Calculated properties

1. orthorhombic AgCuNiSn intermetallic (No. 40): PBEsol lowest zone-center optical phonon frequency (negative if imaginary) 61.58 1/cm
2. CsGaBr4 (Pnma), (100) surface, 6.1 Å film: HSE06 computed smallest valence-to-conduction band gap at the same k-point 5.214 eV